According to rev-vdW-DF2, solid Ba(C17H29)2(thf) (C17H29 has SMILES CC(C)(C)c1cc(C(C)(C)C)[c-](C(C)(C)C)c1) (P21/c phase, molecular solid, 4 formula units in each primitive cell) (remark: this method missed its lab check on differences between like compounds; this functional's sublimation energies depend on the pseudopotentials) has a magnitude of the static lattice energy (vibrations neglected) of 178.8 kJ mol⁻¹, a ΔH_sub(298 K) estimated as ΔE_static − 2RT of 173.8 kJ mol⁻¹, an intermolecular cohesive energy (molecules fixed in their crystal conformation) of 189.3 kJ mol⁻¹ and a single-molecule energy change on optimisation in vacuo from the solid-state geometry of -10.5 kJ mol⁻¹.
According to r2SCAN+rVV10//rev-vdW-DF2, the sublimation of solid HgI2 to gaseous HgI2 (layer structure, SG P42/nmc, 8 f.u./primitive cell) (remark: the same calculation in rev-vdW-DF2 missed its lab check on differences between like compounds) has a magnitude of the static lattice energy (vibrations neglected) of 89.9 kJ mol⁻¹ and a latent heat of sublimation at 298 K of 86.2 kJ mol⁻¹.
At the r2SCAN-D4//rev-vdW-DF2 level, solid Lu(C15H26NSi)(C4H14NSi2)2 (C15H26NSi has SMILES Cc1c(C)c(C)[c-]([Si](C)(C)N2CCCC2)c1C, C4H14NSi2 has SMILES C[SiH](C)[N-][SiH](C)C) (P21/c phase, molecular solid, 4 formula units in each primitive cell) (remark: the same calculation in rev-vdW-DF2 missed its lab check on differences between like compounds) shows a magnitude of the static lattice energy (vibrations neglected) of 145.0 kJ mol⁻¹, a ΔH_sub(298 K) estimated as ΔE_static − 2RT of 140.1 kJ mol⁻¹ and a D4 term of the sublimation energy excluding zero-point and thermal effects of 105.9 kJ mol⁻¹.
According to PBE0-D4//rev-vdW-DF2, the sublimation of 1/2 Mo2Cl10(s) to MoCl5(g) (P21/c phase, molecular solid, 4 formula units in each primitive cell) (remark: the same calculation in rev-vdW-DF2 missed its lab check on differences between like compounds; the crystal's electronic state is unsure) has a magnitude of the static lattice energy (vibrations neglected) of 84.7 kJ mol⁻¹ and a latent heat of sublimation at 298 K of 80.0 kJ mol⁻¹.
According to rev-vdW-DF2, solid Ti(C17H29)(C7H7) (C17H29 has SMILES CC(C)(C)c1cc(C(C)(C)C)[c-](C(C)(C)C)c1, C7H7 has SMILES C1=CC=C[CH-]C=C1) (hypothetical molecular crystal isostructural with its zirconium counterpart, space group P21/c, 4 formula units per primitive cell) (remark: this method missed its lab check on differences between like compounds; this functional's sublimation energies depend on the pseudopotentials) has a magnitude of the static lattice energy (vibrations neglected) of 125.8 kJ mol⁻¹, a ΔH_sub(298 K) estimated as ΔE_static − 2RT of 120.8 kJ mol⁻¹, an intermolecular cohesive energy (molecules fixed in their crystal conformation) of 132.5 kJ mol⁻¹ and a single-molecule energy change on optimisation in vacuo from the solid-state geometry of -6.7 kJ mol⁻¹.
At the PBE0-D4//rev-vdW-DF2 level, the sublimation 1/2 Y2(OtBu)2(C5H5)4(s) → YC14H19O(g) (hypothetical molecular crystal isostructural with its erbium counterpart, space group P21/c, 2 formula units per primitive cell) (remark: the same calculation in rev-vdW-DF2 missed its lab check on differences between like compounds) shows a magnitude of the static lattice energy (vibrations neglected) of 167.0 kJ mol⁻¹ and a latent heat of sublimation at 298 K of 158.0 kJ mol⁻¹.